Calculated properties

Q: What does r2SCAN+rVV10 give for SrSn(001) on LaSe(100)?
A: The interface separation energy is 0.81 J m-2, the closest atomic contact across the interface is 3.15 Å and the Φ(SrSn) − Φ(LaSe) is 1.00 eV.

Q: What does r2SCAN+rVV10 give for CoSi(100) on ScAl3(100)?
A: The interface separation energy is 2.94 J m-2, the closest atomic contact across the interface is 2.30 Å and the Φ(CoSi) − Φ(ScAl3) is 0.20 eV.

Q: What does r2SCAN+rVV10 give for Tl(0001) on TaN-ended Ta2N(10−11) (ε-Fe2N structure)?
A: The work of interfacial separation per unit area is 1.39 J m-2, the adhesion work (no more than twice the surface energy of the metal) is 0.94 J m-2, the wetting angle is 0 ° and the vertical distance across the interface is 2.24 Å.

Task: estimate the r2SCAN+rVV10 result for Ga(010) on WSi2(001) (molybdenum disilicide structure).
Answer: work of interfacial separation per unit area 2.27 J m-2, adhesion work (no more than twice the surface energy of the metal) 2.27 J m-2 and vertical distance across the interface 2.26 Å

Task: estimate the r2SCAN+rVV10 result for W5Si3(101) on Mo2GaC(0001).
Answer: interface separation energy 4.94 J m-2, closest atomic contact across the interface 2.46 Å and Φ(W5Si3) − Φ(Mo2GaC) 0.06 eV

Q: What does r2SCAN+rVV10 give for P63/mmc Nb2AlC(0001) on R-3m HgIn(10-14)?
A: The interface separation energy is 3.00 J m-2, the closest atomic contact across the interface is 2.87 Å and the Φ(Nb2AlC) − Φ(HgIn) is 0.63 eV.

Task: estimate the r2SCAN+rVV10 result for NiSb2(110) on KPrTe2(0001) (remark: this method failed a lab check: work of separation).
Answer: interface separation energy 0.43 J m-2

Q: What does r2SCAN+rVV10 give for triclinic HfZrO4(101) [baddeleyite (-101)] on CaGeN2(100)?
A: The interface separation energy is 2.76 J m-2, the closest atomic contact across the interface is 1.83 Å and the potential step due to the interface dipole is -0.66 eV.

Q: What does r2SCAN+rVV10 give for the Pd(111)/C(111) (diamond type) interface (remark: this method failed its lab check)?
A: The work of interfacial separation per unit area is 2.16 J m-2, the adhesion work (no more than twice the surface energy of the metal) is 2.16 J m-2 and the wetting angle is 82 °.
Measurements on Pd on C (graphite) find a work of adhesion of 2.5 J/m² (1833 K, liquid metal, contact angle).

Q: What does r2SCAN+rVV10 give for the Ti(0001)/ZrO2(100) (polar orthorhombic hafnia type) interface (remark: this method failed its lab check)?
A: The work of interfacial separation per unit area is 3.19 J m-2, the adhesion work (no more than twice the surface energy of the metal) is 3.19 J m-2 and the wetting angle is 71 °.

Task: estimate the r2SCAN+rVV10 result for Y(0001) on LaAlO3(10−10) (rhombohedral perovskite structure) (remark: this method failed its lab check).
Answer: work of interfacial separation per unit area 1.76 J m-2, adhesion work (no more than twice the surface energy of the metal) 1.76 J m-2 and wetting angle 63 °

Task: estimate the r2SCAN+rVV10 result for the Os(0001)/MnP-structured NiGe(210) interface.
Answer: work of interfacial separation per unit area 3.28 J m-2, adhesion work (no more than twice the surface energy of the metal) 3.28 J m-2, wetting angle 96 ° and vertical distance across the interface 1.89 Å

Q: What does r2SCAN+rVV10 give for VRh3(110) on HfSiO4(101) (remark: this method failed a lab check: work of separation)?
A: The interface separation energy is 2.05 J m-2.

Q: What does r2SCAN+rVV10 give for the Pt3Sn(111)/matlockite-structured LaOBr(001) interface (remark: this method failed a lab check: a work of adhesion's change between two substrates)?
A: The work of interfacial separation per unit area is 0.37 J m-2, the adhesion work (no more than twice the surface energy of the metal) is 0.37 J m-2 and the wetting angle is 142 °.

Task: estimate the r2SCAN+rVV10 result for P6/mmm TaB2(0001) on P-4m2 Si3Ge(112) [diamond structure (110)] (remark: this method failed a lab check: work of separation).
Answer: interface separation energy 4.06 J m-2

Q: What does r2SCAN+rVV10 give for In(101) on Nb2O5(100) (remark: this method failed a lab check: work of separation)?
A: The interface separation energy is 0.55 J m-2.